Calculated properties

Within r²SCAN, an H atom (of a hydroxyl; nearest O at 0.980 and 2.12 Å; its O has Ga at 1.89 Å (which has 4 O), Ga at 1.99 Å (5 O)) at interstitial H (charge -1; as a hydroxyl; nearest metals Ga at 2.4 Å, Ga at 2.4 Å, In at 2.8 Å, Ga at 2.9 Å and Ga at 3.0 Å) in a-InGaZnO (In:Ga:Zn = 1:2:1) (remark: such values missed their lab check, which had only other elements; a learned potential made the glass; it may ionize in a larger cell; metals trap two of the electrons, and in HSE06 such forms are almost never as stable as charge +1; includes a lasting rearrangement of the glass) is found to have a ²H quadrupolar coupling constant (C_Q) of 0.250 MHz and an electric field gradient asymmetry parameter of 0.14.

Within B3LYP-D4/C-PCM, transition state 3 of the Sn(OH)<sub>3</sub>-OSn(OH)<sub>3</sub> + HF<sub>2</sub>⁻ reaction in water (Sn–O scission pathway, cluster model of SnO<sub>2</sub>) (2 further explicit waters, etchant at 1 mol/L, a path on which the metal first binds the new group; at this point: Sn-O breaks) is found to have a Sn–O distance to the leaving group of 3.118 Å and an imaginary-mode frequency ν<sub>i</sub> (magnitude) of 59 cm⁻¹.

layered hexagonal GaN alloyed with Li and Ta (8.33% and 8.33% of the cation sublattice, respectively), flat layers imposed (zero stress, one Ga<sub>40</sub>Li<sub>4</sub>Ta<sub>4</sub>N<sub>48</sub> special quasirandom structure (SQS)) was studied in GGA-PBEsol (remark: not checked against measurements), where its energy relative to the wurtzite phase equals 247.8 meV per formula unit.

A surface O atom (bonded to H and Al, and to Ti of the adsorbate; donating an H bond to O; level with the adsorbate-free surface's top heavy atom; one of 2 alike) beside intact adsorbed TiCl4 on (10-10) surface of AlN with one OH group bound to each outermost aluminum atom and one hydrogen atom to each outermost nitrogen atom (coverage 1.08 × 10¹⁴ cm⁻²) was studied in r2SCAN+rVV10 (remark: the surface is metastable, as it has a lower form), where its d_O-H equals 0.98 Å, its d_O-Al equals 1.77 Å, its length of the O-Ti bond to the adsorbed species equals 2.15 Å and its H-bond distance between its own H and the accepting O atom equals 2.01 Å.

gaseous GaBr3(CO) (name: tribromo(carbonyl)gallium) was studied in binary-encounter-Bethe (BEB) theory on G0W0 levels//ωB97X-D3(BJ) (remark: not checked against measurements), where its total cross section for ionization by electron impact at 100 eV equals 17.0 Å², its total cross section for ionization by electron impact at 200 eV equals 13.3 Å², its total cross section for ionization by electron impact at 500 eV equals 7.91 Å² and its total cross section for ionization by electron impact at 1000 eV equals 4.86 Å².

Within HSE, an In vacancy close to the interface between Al<sub>2</sub>O<sub>3</sub> and the In-terminated InP(001) surface (1.2 Å from interface 1 toward the InP bulk, top cation-terminated (001) InP/Al<sub>2</sub>O<sub>3</sub> boundary, bonds to 2 O + 2 P) (remark: one site in one model; a metastable level; the defect moves or rebonds away from this site; this method missed its lab check) is found to have an E(0/-1) − E<sub>V</sub>, with E<sub>V</sub> of InP of 1.10 eV, an E<sub>CBM</sub>(InP) − ε(0/-1) of 0.22 eV, a (0/-1) charge transition level above the a-Al<sub>2</sub>O<sub>3</sub> VBM of 2.82 eV and an E<sub>C</sub> − E<sub>t</sub> (0/-1, a-Al<sub>2</sub>O<sub>3</sub>) of 2.61 eV.

A surface O atom (bonded to 3 In, and to Si of the adsorbate; 0.2 Å above the adsorbate-free surface's top heavy atom) beside reacted SiF4 (split into F3Si (on O) and F (on In)) on bare bixbyite In2O3(111) (coverage 0.56 per nm²) was studied in r2SCAN+rVV10 (remark: other products may be lower), where its min. O-In bond distance equals 2.33 Å, its length of the longest oxygen–indium bond equals 2.41 Å and its length of the O-Si bond to the adsorbed species equals 1.61 Å.

Within DD-PBE0 on HSE06 geometries, a nearest-neighbor In<sub>Si</sub>–Cr<sub>i</sub> pair in diamond cubic elemental silicon (q = 0, S = 5/2, approximately C_3v symmetry) is found to have a sum of Cr atomic spin populations of 3.73 electrons, a sum of In atomic spin populations of 0.06 electrons and a sum of Si atomic spin populations of 1.21 electrons.

Within DD-r2SCAN, a nearest-neighbor N<sub>O</sub>–V<sub>O</sub> pair in θ-aluminum(III) oxide (in the most stable geometry along its diffusion pathway) (remark: a rival form or path lies close; not checked against measurements) is found to have a relaxation volume (charge state -1, electron reservoir at the VBM) of 1.6 Å^3 and a relaxation volume of the defect with charge -1, electron chemical potential at the CBM of -5.6 Å^3.

Within r2SCAN + transition-state theory with a kT/h prefactor, an O vacancy near the a-Al<sub>2</sub>O<sub>3</sub>/ZnO(11-20) interface (3.8 Å into the ZnO from interface 1, total charge 0, reaction: the O vacancy + H2 → 2 H on its cations) (remark: one path at one site in one model; not checked against measurements) is found to have a common logarithm of the zero-point-corrected back-reaction rate in s⁻¹ at 125 °C of -5.9 and a common logarithm of the zero-point-corrected back-reaction rate in s⁻¹ at 400 °C of 2.0.

An In atom (bonded to 5 O; 2.72 Å from the defect) at interstitial H (charge -1; as a hydroxyl; nearest metals In at 2.3 Å, Zn at 2.3 Å, Zn at 2.6 Å, In at 2.7 Å and In at 2.8 Å) in a-InGaZnO (In:Ga:Zn = 3:1:1) was studied in r²SCAN (remark: not checked against measurements; a learned potential made the glass; it may ionize in a larger cell; metals trap two of the electrons, and in HSE06 such forms are almost never as stable as charge +1; without the cell's charged background, about 0.2 eV higher per unit of positive charge; with the core hole its sign may differ), where its In 1s binding energy shift in the initial-state approximation, relative to the In mean in the pristine film equals -0.01 eV and its initial-state In 1s core-level shift (CLS) from the same atom's binding energy in the pristine structure equals -0.18 eV.

Ge-doped InAlP<sub>2</sub> (P-4m2, 3.12% of Al sites substituted, 3.4×10²⁰ cm⁻³) (ordered-alloy model without spin-orbit coupling, periodic arrangement of neutral dopant atoms, undoped bulk r2SCAN cell dimensions) was studied in LAK on r2SCAN geometries (remark: not checked against measurements; other states lie between the host-like edges), where its computed doped-minus-undoped band gap difference using the host-like band edges equals -0.004 eV.

Within r²SCAN, an O atom (bonded to 2 In and 2 Zn; 3.67 Å from the defect) at an O vacancy (charge +2; the missing O was bonded to 1 In and 3 Zn; nearest metals In at 1.9 Å, Zn at 2.2 Å, Zn at 2.6 Å, Zn at 3.0 Å and Zn at 3.3 Å) in a-InZnO (In:Zn = 1:1) (remark: such values missed their lab check; a learned potential made the glass; includes a lasting rearrangement of the glass) is found to have a ¹⁷O QCC (C_Q) of -3.69 MHz and an electric field gradient asymmetry parameter of 0.47.

the H<sub>2</sub>F<sub>3</sub>⁻-induced splitting of the Si–N bond of the water-solvated silicon nitride cluster Si(NHSiH<sub>3</sub>)<sub>2</sub>(NH<sub>2</sub>)-NH<sub>2</sub> (3 additional explicit H₂O, etchant at 1 mol L⁻¹, associative reaction path) was studied in ωB97M-V/SMD//B3LYP-D4 (remark: this method missed its lab check; the change with temperature is unreliable; another path, with a much lower barrier, may be taken instead; a deeper minimum may come first, from which it would be higher; ωB97M-V's Si-N barriers are far below those from measured etch rates), where its free energy of activation ΔG<sub>act</sub> (80 °C, max. rise from reactants or any prior minimum) equals 20.6 kJ/mol and its log10 of the Eyring rate constant per bond (s⁻¹) at 80 °C and 1 M etchant equals 9.8.

the reaction Ru(dmbd)(CO)3* → Ru(CH3C(CH2)C(CH2)CH2)(CO)3* + H* on Ru(10-15) precovered with 5.9 O per nm² (1.69 nm² cell, dmbd: 2,3-dimethylbutadiene) was studied in RPBE//rev-vdW-DF2 (remark: the barrier may be too high, as the path starts above the reactants' lowest state; the layer rearranges into a higher form than its reference, and a lower one may exist; the search may have missed a lower arrangement of the layer; the clean surface was searched harder than the layer; it binds differently on the clean surface), where its TS energy shift, covered minus clean surface, gas-referenced equals 2.49 eV.

Within G0W0@ωB97X-D3(BJ)//ωB97X-D3(BJ), gaseous HfCl3(OPh) (name: trichloro(phenoxo)hafnium) (remark: not checked against measurements) is found to have a binding energy of occupied level 19, counted from the highest, with levels of like energy grouped of 19.9 eV, a binding energy of occupied level 20, counted from the highest, with levels of like energy grouped of 20.3 eV, a binding energy of occupied level 21, counted from the highest, with levels of like energy grouped of 23.5 eV, a binding energy of occupied level 22, counted from the highest, with levels of like energy grouped of 24.0 eV, a binding energy of occupied level 23, counted from the highest, with levels of like energy grouped of 24.7 eV and a binding energy of occupied level 24, counted from the highest, with levels of like energy grouped of 26.6 eV.

Within r²SCAN, common salt [Fm-3m] (under uniaxial tension along [111], all other stress components relaxed) (remark: past the first instability in r2SCAN) is found to have a smallest Christoffel matrix eigenvalue ρv² over all directions at 22.5% tensile strain of -0.1 GPa, a smallest Christoffel matrix eigenvalue ρv² over all directions at 25% tensile strain of -1.5 GPa, a smallest Christoffel matrix eigenvalue ρv² over all directions at 27.5% tensile strain of -3.1 GPa and a smallest Christoffel matrix eigenvalue ρv² over all directions at 42.5% tensile strain of -11.6 GPa.

Pt substituted for one Ta atom 3.3 Å beneath the N-terminated (10-11) surface of ε-TaN was studied in BEEF-vdW on rescaled rev-vdW-DF2 geometries (remark: the same calculation in rev-vdW-DF2 missed its lab check on pure metals), where its Pt_Ta defect formation energy with chemical potentials from solid Pt and solid Ta equals 3.81 eV.

A C atom (bonded to 3 H and C) of intact adsorbed Si(nPr)(OMe)3 on hydroxylated monoclinic ZrO2(-111), with 4.5 bridging OH per nm² (coverage 0.75 per nm²) was studied in r2SCAN on r2SCAN+rVV10 geometries (remark: a bond of the surface opens), where its ground-state q<sub>Bader</sub>(C) equals 0.02 e, its atoms-in-molecules (AIM) charge on C with the core vacancy present and its charge counted equals -1.09 e and its number of electrons gained by the adsorbate on core-hole formation from Bader analysis, which overestimates the charge transfer equals 0.10.

Within DD-PBE0 on HSE06 geometries, a nearest-neighbor C<sub>N</sub>–Si<sub>B</sub> pair in boron nitride [F-43m] (charge +1, spin 1/2, about C3v symmetry, nucleus: Si with 3 N at 1.69 Å and 1 C at 1.74 Å, part of the defect, 1.74 Å from the atom with the most spin) (remark: probably depends on the cell's size; the isotropic part lacks core polarization) is found to have an isotropic hyperfine constant a(²⁹Si) of -68.4 MHz and an A<sub>dip</sub>(²⁹Si) (A∥ = A<sub>iso</sub> + 2A_dip) of -17.6 MHz.

Within transition-state theory on HSE06-D3(BJ)//r2SCAN+rVV10, the reaction N-SiH(NMe2)2* + N → N-Si(NMe2)2* + NH (hydrogen abstraction by a radical; following N-H* + SiH(NMe2)3 → N-SiH(NMe2)2* + HNMe2; the grafted Si is bonded to one NH of the surface) on (0001) surface of β-Si<sub>3</sub>N<sub>4</sub> covered with NH<sub>2</sub> (6.0 nm⁻²) and NH (6.0 nm⁻²) (1.50 nm² surface cell) (remark: not checked against measurements; the products lie above the transition state) is found to have a log10 of the pseudo-first-order rate constant (s⁻¹) for reaction of a free site with the gas at 1 Torr and 100 °C of 0.8, a log10 of the pseudo-first-order rate constant (s⁻¹) for reaction of a free site with the gas at 1 Torr and 200 °C of 1.7, a log10 of the pseudo-first-order rate constant (s⁻¹) for reaction of a free site with the gas at 1 Torr and 300 °C of 2.3 and a log10 of the pseudo-first-order rate constant (s⁻¹) for reaction of a free site with the gas at 1 Torr and 400 °C of 2.7.

A Zn atom (bonded to 4 O at 1.92 to 2.02 Å) in a-InGaZnO (In:Ga:Zn = 1:3:6) (defect-free quenched configuration #7) was studied in LAK on r2SCAN geometries (remark: such values missed their lab check; a learned potential made the glass), where its ⁶⁷Zn C_Q equals 9.2 MHz.

Within ωB97X-D3(BJ), the transition state of the gas-phase oxidative addition Mo(EtCp)2 + CH3OH → MoH(CH3O)(EtCp)2 (singlet path) is found to have an absolute frequency of the imaginary mode of 1334 cm⁻¹ and a q<sub>Hirshfeld</sub> (first reactant fragment) of 0.16 e.

Within r2SCAN + one-dimensional multiphonon theory with HSE06 coupling, a nearest-neighbor V<sub>O</sub>–H<sub>i</sub> pair in alpha-quartz silicon(IV) oxide [P3<sub>2</sub>21] (net magnetization 1 μB (q = 0), 0 μB (q = -1), metastable geometry for q = 0) (remark: one charge is never the lowest (negative U); one vibration describes it poorly; near or past the s-wave limit, so it only shows fast capture; such values missed their lab check badly, and real capture can be far faster) is found to have an electron capture cross section by direct multiphonon emission at 300 K for the defect in charge state 0 of 4.4e-13 cm².

Within PBE0-D3(BJ), the gas-phase reaction Cu(P(CH3)3)Cp → Cu(P(CH3)3) + Cp (remark: not checked against measurements) is found to have a reaction entropy change, ΔS<sub>r</sub>, at 298 K and 1 bar of 189 J/(mol K).

Within ωB97M-V//r2SCAN+rVV10, the ligand transfer F* + SiHCl(CH3)2 → H* + SiFCl(CH3)2, which hands H to a top Al atom (originally bonded to 6 F) on alpha-AlF<sub>3</sub> (01-12), 6-fold coordinated site (surface unit cell of 1.92 nm²) (remark: not checked against measurements) is found to have an adsorption energy of the unreacted molecule (negative = exothermic) of -1.10 eV, an overall reaction energy, separated reactants to separated products of 0.46 eV, a ΔE from separated reactants to adsorbed products, prior to desorption of -0.98 eV and a reaction energy of the product desorption step of 1.45 eV.

Within HSE06 on r2SCAN geometries, an In atom (neighbours O at 2.03, 2.12, 2.18, 2.24 and 2.26 Å; nearest metal In at 3.08 Å; 3.99 Å from the defect) at an O vacancy (charge +2; the missing O was bonded to 3 In and 1 Zn; nearest metals Zn at 2.1 Å, In at 2.4 Å, In at 2.5 Å, In at 3.0 Å and Zn at 3.7 Å) in a-InZnO (In:Zn = 2:1) (remark: such values missed their lab check, which had only other elements; a learned potential made the glass; includes a lasting rearrangement of the glass) is found to have a ¹¹⁵In C_Q of 369 MHz and an electric field gradient asymmetry parameter of 0.44.

Within RPBE ΔSCF on r2SCAN+rVV10 geometries, a Mo atom (in Cl2MoO; bonded to O and 2 Cl, and to 2 Ir of the surface) of the adsorbed product of the step MoO2Cl2 → MoOCl2* + O* on bare Ir(111) slab (coverage 0.98 × 10¹⁴ cm⁻²) (remark: its lab check passed, but had no case like this; its calibration, in a metal, may not carry over; the product may have lower forms; less sure for a transition metal in a compound) is found to have a Mo 3d5/2 binding energy (referenced to the Fermi level, calibrated to one measured line) of 229.20 eV.

A C atom (in C3H9Si; bonded to 3 H and Si; C-Si 1.88 Å) of reacted SiMe3Cl (split into C3H9Si (on O) and Cl (on Sn)) on bare SnO<sub>2</sub> rutile (110) surface (coverage 0.78 × 10¹⁴ cm⁻²) was studied in HSE06 ΔSCF on r2SCAN+rVV10 geometries (remark: not checked against measurements; other products may be lower), where its C 1s XPS chemical shift vs. C bonded to 3 H and one Si in gas-phase TMCS equals 0.05 eV.

An O atom (bonded to 3 Ga; 2.85 Å from the defect) at an O vacancy holding two H (charge 0; as two H on metals; the missing O was bonded to 1 In, 1 Ga and 1 Zn; nearest metals Ga at 1.7 Å, Zn at 2.1 Å, In at 2.3 Å, Ga at 3.3 Å and Ga at 3.7 Å) in a-InGaZnO (In:Ga:Zn = 1:4:1) was studied in r²SCAN (remark: such values missed their lab check; a learned potential made the glass), where its ¹⁷O QCC (C_Q) equals 4.56 MHz and its electric field gradient asymmetry parameter equals 0.50.

an extra F atom in amorphous W2C (in one cell, at the most stable site, with nearby atoms W 2.21, W 2.25, W 2.39, C 2.50, W 2.62, W 2.79 Å away, without zero-point energy) was studied in r²SCAN (remark: not checked against measurements; a most stable site has a host atom moved to another place, and a lower one may have been missed; a learned potential made the glass), where its E<sub>sol</sub> (most stable site, per atom, vs. F<sub>2</sub> gas) equals -1.85 eV.

A nearest-neighbor Li<sub>Ga</sub>–P<sub>N</sub> pair in wurtzite gallium mononitride [P6<sub>3</sub>mc] (charge -2, C3v symmetry, local vibrational mode: the 5th highest of 7, mostly of atoms other than the defect's Li, 2-fold degenerate, in a phonon gap) was studied in r²SCAN (remark: its lab check passed, but had no case like this), where its vibrational frequency in the harmonic approximation equals 469 cm⁻¹.